gas-phase dissociative ionization e⁻ + Y(NH2)(OiPr)2 → Y(OiPr)2⁺ + NH2 + 2 e⁻ by B2GP-PLYP-D3(BJ)//ωB97X-D3(BJ) (remark: not checked against measurements) -> thermodynamic threshold (T = 0 K) 9.30 eV
Ir(111)-(2×2)-O (θ = 1/4, fcc sites), Br atom (in Br3Ti; bonded to Ti) of reacted TiBr4 (split into Br3Ti (on Ir and O) and Br (on Ir)), 0.98 nm⁻² coverage by RPBE ΔSCF on r²SCAN+rVV10 geometries (remark: its lab check passed, but had no case like this; other products may be lower) -> Br 3d5/2 binding energy (referenced to the Fermi level, calibrated to one measured line) 68.09 eV
gaseous AlCl2(Me-amd), name: dichloro(N,N'-dimethylacetamidinato)aluminium by G0W0@ωB97X-D3(BJ)//ωB97X-D3(BJ) (remark: not checked against measurements) -> BE of occupied level 8 (levels counted from the highest, degeneracies grouped) 12.6 eV, BE of occupied level 9 (levels counted from the highest, degeneracies grouped) 13.0 eV, BE of occupied level 10 (levels counted from the highest, degeneracies grouped) 14.1 eV, BE of occupied level 11 (levels counted from the highest, degeneracies grouped) 14.5 eV, BE of occupied level 12 (levels counted from the highest, degeneracies grouped) 14.9 eV, BE of occupied level 13 (levels counted from the highest, degeneracies grouped) 15.2 eV
the transition state of the gas-phase protolysis Hf(NH2)Cl3 + NH3 → Hf(NH2)2Cl2 + HCl, singlet path by ωB97X-D3(BJ) -> unsigned imaginary frequency νi 132 cm^-1, total Hirshfeld charge of the reactant 1 fragment 0.02 e
parallel bilayer GaS sliding from the AbbA BccB to the AbbA CaaC configuration, biaxial strain ε = -4%, site order: bottom to top, uppercase = anion by r²SCAN+rVV10 (remark: this method missed its lab check) -> width of a shear stacking boundary according to the Frenkel-Kontorova model 5.21 nm
(0001) face of wurtzite-structure ZnO after hydroxylation, carrying 5.6 OH bridges per nm², surface O atom (bonded to H and 2 Zn; donating an H bond to O; 0.1 Å above the adsorbate-free surface's top heavy atom) beside the adsorbed product of the step O-H* + Ga(NMe2)3 → O-Ga(NMe2)2* + HNMe2, 0.92 nm⁻² coverage by r²SCAN on r²SCAN+rVV10 geometries (remark: the slab has an unscreened polarization field; the product may have lower forms; less sure, as electrons probably drifted into a level that the hole pulls down) -> net Bader charge of the core-ionized oxygen atom, core-hole charge included -0.82 e
SiH3N(CH3)2* → N(CH3)2* + SiH3* on C54-TiSi2(111) (Si-terminated) with 4.4 CH3CH(CH3)O/nm² preadsorbed, cell cross-section 1.36 nm^2 by r²SCAN+rVV10//rev-vdW-DF2 (remark: the same calculation in rev-vdW-DF2 missed its lab check on clean surfaces' barriers; the layer has a lower arrangement that the search missed; the surface itself rearranges; counts from the reactant's rearranged layer; the top may be too high, as its layer is in a higher form than the reactant's; the search may have missed a lower arrangement of the layer) -> transition-state energy relative to the gas-phase reactant 2.64 eV
(0001) surface of β-Si3N4 with NH2 and NH coverages of 6.0 and 6.0 nm⁻², C atom (in a molecule with no bond to the surface; bonded to H, 2 C and Hf; one of 8 alike) of intact adsorbed Hf(MeCp)2Me(OMe), 0.67 nm⁻² coverage by PBEsol ΔSCF on r²SCAN+rVV10 geometries (remark: its lab check passed, but had no case like this) -> C 1s core ionization energy (relative to the vacuum level of the surface with no adsorbate, calibrated using one experimental peak) 288.89 eV
amorphous Al3O3N, one N2 molecule, at one cell's bottleneck, in a ring of 5 Al, 1 N and 4 O atoms, centred 0.92 Å from the nearest atom of the undisturbed glass, closest contact N to O 2.19 Å by transition-state theory on r²SCAN+rVV10 (remark: not checked against measurements; a learned potential made the glass; bonds of the glass change; for the intact gas, which may also react with the glass; the gas is partly an ion, which semilocal DFT favours; one of the path's saddles is unconfirmed, so the barrier may be too low; uncertain by an order of magnitude or more; a real film may be far more permeable) -> log10 P at 25 °C for that cell (dilute-gas permeability P in mol/(m·s·Pa)) -87.0, log10 P at 200 °C for that cell (dilute-gas permeability P in mol/(m·s·Pa)) -60.7, log10 P at 400 °C for that cell (dilute-gas permeability P in mol/(m·s·Pa)) -47.3
monoclinic ZrO2, Zr-site Y next to O-site C (Y_Zr–C_O), charge +2, spin 1/2, on the O site with 3 Zr at a mean 2.09 Å, about C1 symmetry, nucleus: O with 4 Zr at 2.13 to 2.32 Å, 2.59 Å from the atom with the most spin by r²SCAN on HSE06 geometries -> quadrupolar coupling constant χ of oxygen-17 -1.00 MHz, net spin within the atom's Voronoi cell 0.018 electrons
ordered Mg0.125Zn0.875Se [F-43m, cubic], Au in an interstitial position (Au_i), ordered alloy by r²SCAN with HSE06 band edges (remark: a lower state may be missing; a charge may not be stable) -> lowest stable net charge -1 e
amorphous Ga-Zn oxide (Ga:Zn = 2:1), Ga atom (bonded to 4 O at 1.81 to 1.88 Å) (the lower in coupling of 2 such), defect-free, quenched sample 5 by HSE06 on r²SCAN geometries (remark: such values missed their lab check; a learned potential made the glass) -> C_Q(⁷¹Ga) 10.8 MHz
Zn2SnO4 (P4122), with 25% of Sn replaced by Ge (3.1 × 10^21 cm^-3), periodic dopants in charge state q = 0, undoped lattice parameters from r2SCAN, w/o SOC by HSE06 on r²SCAN geometries (remark: not checked against measurements) -> ΔE on doping of the lowest split VBM level 0.027 eV, spectral weight of the lowest VBM-derived level 77 %, ΔE on doping of the 2nd-lowest split VBM level 0.122 eV, spectral weight of the second-lowest VBM-derived level 19 %
amorphous In-Ga oxide (In:Ga = 2:1), Ga atom (neighbours O at 1.87, 1.88, 1.90, 2.02 and 2.03 Å; nearest metal In at 3.27 Å), defect-free, quenched sample 5 by HSE06 ΔSCF on r²SCAN geometries (remark: not checked against measurements; a learned potential made the glass) -> core-electron binding energy shift ΔCEBE of Ga 2p from the Ga mean in the defect-free film 0.11 eV
a shorted capacitor of tetragonal (P4mm) PbZr0.5Ti0.5O3 (001) between Cr(001) electrodes, 16 cation planes thick, ending in (Zr,Ti)O2 below and PbO above, ordered alloy, bcc Cr strained to fit the film, abrupt single-domain model by r²SCAN+rVV10 (remark: not checked against measurements; sensitive to spin; carriers spilled into the film in r2SCAN+rVV10, so barriers and fields reflect a pinned band edge, not the interface; electrons in the film probably pin an interface's barrier) -> difference in average electron barrier height of the two interfaces (polarization up minus down) 0.40 eV
unmodified RuO2 (110) surface, ordered monolayer of the alcohol C12H26O (R-OH → RO* + H*, R = dodecyl, H* on a surface anion) by r²SCAN+rVV10 on rev-vdW-DF2 geometries (remark: this kind of calculation missed its lab check; r2SCAN+rVV10's magnetism here may be an artefact; at one density or more, protons moved, so the layer isn't quite the equation's product; at one density or more, without spin, though the layer may be magnetic) -> surface coverage that minimizes the energy per molecule (out of 2.55, 3.4 and 5.1) 2.55 molecules/nm²
gas-phase abstraction Ta((CH3)3CN)(N(CH3)2)3 + OH → Ta(CH3C(CH2)(CH3)N)(N(CH3)2)3 + H2O by ωB97M-V//ωB97X-D3(BJ) -> Eckart tunnelling factor κ at 100 °C for the highest TS 1, Eckart tunnelling factor κ at 200 °C for the highest TS 1, Eckart tunnelling factor κ at 300 °C for the highest TS 1, Eckart tunnelling factor κ at 400 °C for the highest TS 1
HfSiO4 [I4_1/amd, tetragonal], H in an interstitial position next to Si-site B (H_i–B_Si), charge +1, spin 1/2, about C1 symmetry, nucleus: O with 1 B at 1.42 Å and 2 Hf at 2.15 to 2.22 Å, 2.49 Å from the atom with the most spin by DD-PBE0 on HSE06 geometries -> a_iso(¹⁷O) -4.12 MHz, axial component of the ¹⁷O hyperfine tensor, (A∥ − A_iso)/2 -6.75 MHz, quadrupolar coupling constant χ of oxygen-17 -4.15 MHz, net spin within the atom's Voronoi cell 0.036 electrons
the reactant complex of the gas-phase reaction HfCpCl3 + Si(NH2)(OSiH3)3 → Hf(NHSi(OSiH3)3)CpCl2 + HCl, singlet; second reactant: a molecular model of an amino group on oxide; surface modeled: silicon oxynitride by ωB97M-V//ωB97X-D3(BJ) (remark: not checked against measurements) -> enthalpy change from the free reactants at 298 K -99.5 kJ/mol
RhSi [P2_13, cubic], B20 structure, (001)[100] shear, other stresses relaxed by r2SCAN (remark: not checked against measurements) -> critical engineering shear strain at the stress peak 17.5 %
2×1-reconstructed Ge(001), otherwise H-terminated, reaction SnH3* + H* → SnH2* + H2(g) (elimination from an adsorbed fragment; the group's H leaves with the other site's H) at the two atoms of one dimer (Ge-SnH3 and Ge-H), periodic surface cell, 2.56 nm² by transition-state theory on RPBE//r²SCAN+rVV10 (remark: not checked against measurements) -> decadic logarithm of the kinetic constant for passing over the barrier, k in s⁻¹, at 300 °C 2.1, decadic logarithm of the kinetic constant for passing over the barrier, k in s⁻¹, at 400 °C 3.8, decadic logarithm of the kinetic constant for passing over the barrier, k in s⁻¹, at 500 °C 5.1
single B adatom on clean NiAl(110) by r²SCAN+rVV10 -> shortest interatomic distance to Ni at the equilibrium adsorption site (lowest in energy) 1.85 Å, vertical adatom height in the most favourable adsorption site, referenced to the clean surface's outermost atom 0.53 Å, q_Bader at the most stable adsorption site -1.28 e, adatom local spin magnetic moment, magnitude, by Hirshfeld analysis at the energetically most favourable site 0.00 μB
Ge–N bond-breaking reaction of GeF3-NH2 (a cluster representing an oxidized germanium nitride surface) with F⁻ in water, 3 added explicit waters, c(etchant) = 1 mol/L, along the associative path by LC-ωPBE-D3(BJ)/SMD//B3LYP-D4 (remark: this method missed its lab check) -> G(reactant complex) − G(separated reactants) at 25 °C 31.2 kJ/mol, G(first intermediate, adduct) − G(separated reactants) at 25 °C -8.6 kJ/mol, Gibbs free energy change from the isolated reactants to the second transition state (involving 2 H transfers) at 25 °C 6.0 kJ/mol, relative free energy at 25 °C of the adduct formed as the second intermediate, with the sum of the isolated reactants set to zero -30.9 kJ/mol, free energy at 25 °C of the third activated complex (2 hydrogen transfers) with the separated reactants taken as zero -25.9 kJ/mol, Int3 adduct free energy vs. free reactants (25 °C) -43.8 kJ/mol
amorphous multicomponent oxide with In, Ga and Zn cations in a mole ratio of 2:1:2, O atom (bonded to 3 In and 1 Zn; 2.23 Å from the defect) at an O vacancy holding two H (charge +2; as one H on metal and a hydroxyl; the missing O was bonded to 2 In and 1 Zn; nearest metals In at 1.8 Å, Zn at 2.5 Å, Zn at 2.7 Å, In at 2.8 Å and Zn at 3.2 Å) by r2SCAN (remark: such values missed their lab check; a learned potential made the glass; the structure isn't a minimum in HSE06; includes a lasting rearrangement of the glass) -> ¹⁷O quadrupole coupling constant (C_Q) 2.40 MHz, quadrupolar asymmetry parameter ηQ 0.28